Simulation summary

Crystal	Symmetry	System	Method	Remark	Result
monoclinic GaBa<sub>2</sub>LiS<sub>4</sub>	P2<sub>1</sub>/m, #11	As-for-S substitution (site 1 of 3), substitution level 1/16	DFT-HSE06	-	lattice constant a 7.237 Å; lattice constant b 7.033 Å; lattice constant c 8.313 Å; mean distance from the doped site to its 2 nearest neighbours 2.533 Å; change in volume per atom 1.183 %
orthorhombic WRuO<sub>5</sub>(100) surface	Pmma, #51	9.6 Å thick	DFT-PBEsol	-	work function 4.6 eV
Hf2Ru6C	Fm-3m	(111) surface, 9.1 Å film	PET-OMat-S (machine-learned potential)	-	surface energy 2.2 J/m2
trigonal MoWSn<sub>2</sub>S<sub>8</sub>	P3m1, #156	neutral S-on-Sn antisite (site 1 of 2), 36-atom supercell, elemental reference states	HSE06+D3(BJ)	doubtful: it includes the strain energy of another functional's geometry	formation energy 1.8 eV
RuTaZr	-	thin film exposing the (110) face, ca. 11 Å thick, outermost ruthenium exchanged for iron	DFT-HSE06	-	computed band gap 0.0 eV
TiCu2	Cmcm	(100) surface, 7.9 Å film	WC	doubtful: it includes the strain energy of another functional's geometry	surface energy 2.6 J/m2
rhombohedral Bi<sub>2</sub>CdK<sub>4</sub>(11-20) surface	R-3m, #166	15.2 Å thick	N12-SX	-	computed smallest direct gap 0.658 eV
MgPt2In	I4/mmm	(100) surface, 4.2 Å film	DFT-HSE06	-	computed band gap 0.0 eV
YGe2TaO8	I-4m2	neutral Ge vacancy (site 2 of 2), 36-atom cell, from the pure elements	DFT-r2SCAN	-	formation energy 10.4 eV
Sr2Bi2O2Te3	C2/m	(010) surface, 4.2 Å film	vdW-DF2	doubtful: it includes the strain energy of another functional's geometry	surface energy 0.4 J/m2
tetragonal Ni<sub>2</sub>Nb<sub>3</sub>	I4/mmm, #139	-	DFT-HSE06	-	density of states within about 0.2 eV of the Fermi level 0.654 states/eV per atom
cubic RuV<sub>2</sub>Ti(110) surface	F-43m, #216	4.2 Å thick	mTASK	-	density of states within about 0.2 eV of the Fermi level 1.080 states/eV per atom
monoclinic PtSn<sub>2</sub>S<sub>4</sub>Se<sub>2</sub>	Cm, #8	atomically thin sheet, 2-layer stack	HSE06+D3	-	computed band gap 1.8 eV
tetragonal Rh<sub>3</sub>Ti<sub>2</sub>Mg	P4/mmm, #123	neutral vacant Mg site, 24 atoms per supercell	DFT-r2SCAN	-	density of states within about 0.4 eV of the Fermi level 0.639 states/eV per atom
Au3Bi5Sb	P31m	neutral B interstitial, 27-atom cell	DFT-PBEsol	-	largest shift of a host atom 0.866 Å
Rh3CuAl4	Pmmm	neutral Al vacancy (next to 4 Cu and 4 Rh), 32-atom cell	r2SCAN+D3(BJ)-ATM	-	density of states within about 0.4 eV of the Fermi level 0.377 states/eV per atom
monoclinic InCdAgSe<sub>3</sub>(010) surface	Cm, #8	8.5 Å thick	HSE12s	-	computed smallest direct gap 2.066 eV
monoclinic HgAg<sub>2</sub>GeSe<sub>3</sub>Te(010) surface	Cm, #8	4.2 Å thick	DFT-r2SCAN	-	computed band gap 1.9 eV
trigonal Ru<sub>2</sub>MgCaO<sub>6</sub>	P312, #149	-	DFT-r2SCAN	not the ground state; doubtful	formation energy -1.9 eV/atom
Ca2Pd4AlGe3	P-4m2	-	DFT-r2SCAN	-	lattice constant a 4.206 Å; lattice constant c 10.53 Å
CaS2O6	-	sheet	HISS	-	electron affinity 1.7 eV
TaNb7C4	Cm	close pair	DFT-PBEsol	doubtful: the cells may differ in a second way, such as a distortion that only some of them made, so their differences needn't come from the stated change	interaction energy of the pair (negative for attraction) -0.068 eV
HfSnSe2Te2	P3m1	Cl substituting for Te (next to 3 Sn), 1 in 8	DFT (LDA)	-	density of states within about 0.4 eV of the Fermi level 0.266 states/eV per atom
MoWTi4Al6	Cm	-	PET-MAD-S 1.6 (machine-learned potential)	doubtful: it relaxed to a cell whose proportions differ from the given one's by over 8%	volume 16 Å³/atom
tetragonal Ag<sub>3</sub>PSe<sub>4</sub>	I-42m, #121	Pb-for-Ag substitution (site 1 of 2), substitution level 1/12	DFT-r2SCAN	-	lattice constant a 6.154 Å; lattice constant c 10.87 Å; mean distance from the doped site to its 4 nearest neighbours 2.928 Å; change in volume per atom 2.455 %
hexagonal GaCr<sub>3</sub>C<sub>2</sub>	P6<sub>3</sub>/mmc, #194	Sb-for-Cr substitution (6-fold site), substitution level 1/24	DFT-PBEsol	doubtful	lattice constant a 2.878 Å; lattice constant c 17.13 Å; mean distance from the doped site to its 6 nearest neighbours 2.150 Å; change in volume per atom 2.094 %
rhombohedral Al<sub>3</sub>Ga<sub>3</sub>Y<sub>2</sub>(10-11) surface	R-3m, #166	10.4 Å thick	DFT-PBEsol	-	density of states within about 0.2 eV of the Fermi level 0.439 states/eV per atom
tetragonal In<sub>2</sub>AgPTe<sub>2</sub>	I-4m2, #119	-	PET-OMAD-S (machine-learned potential)	-	bulk modulus 50 GPa
tetragonal Ge<sub>2</sub>C	I4<sub>1</sub>/amd, #141	-	DFT-r2SCAN	-	volume 15 Å³/atom
trigonal Cr<sub>2</sub>Ti<sub>4</sub>C<sub>3</sub>N<sub>3</sub>	P3m1, #156	P-for-C substitution (site 3 of 3), substitution level 1/12	DFT-PBEsol	-	density of states within about 0.4 eV of the Fermi level 0.361 states/eV per atom; spin polarisation near the Fermi level -3.57 %; net spin moment of the cell 9.507 μB; largest spin moment on one atom 2.002 μB
monoclinic Bi<sub>3</sub>SbS<sub>2</sub>Se<sub>2</sub>Te<sub>2</sub>	Pm, #6	-	HSE06+D3	-	computed band gap 0.7 eV
tetragonal Li<sub>2</sub>NaTeF	P4/mmm, #123	-	TASK	-	computed band gap 5.1 eV